| Formula | System | Functional | Remark | Result |
|---|---|---|---|---|
| InGaZnO$_4$ in a low-density amorphous state at 5.24 g/cm³ | O atom (bonded to 2 Ga and 1 Zn; 2.93 Å from the defect) at an O vacancy holding one H (charge -1; as H on metal; the missing O was bonded to 2 Ga and 2 Zn; nearest metals Ga at 1.8 Å, Zn at 2.5 Å, Ga at 2.9 Å, In at 3.3 Å and Zn at 3.5 Å) | DFT (r2SCAN) | such values missed their lab check; a learned potential made the glass; it may ionize in a larger cell; metals trap two of the electrons, and in HSE06 such forms are almost never as stable as charge +1; includes a lasting rearrangement of the glass | C_Q(¹⁷O) 5.22 MHz; electric field gradient asymmetry parameter 0.60 |
| amorphous In-Ga-Zn oxide (In:Ga:Zn = 2:1:3) | O atom (bonded to 1 In, 1 Ga and 2 Zn; 3.80 Å from the defect) at interstitial H (charge -1; as a hydroxyl; nearest metals Zn at 2.4 Å, Zn at 2.5 Å, In at 2.6 Å, In at 2.6 Å and In at 2.7 Å) | HSE06 on r2SCAN geometries | such values missed their lab check; a learned potential made the glass; metals trap two of the electrons, and in HSE06 such forms are almost never as stable as charge +1; includes a lasting rearrangement of the glass; the sign means little, as η is near 1 | C_Q(¹⁷O) 2.09 MHz |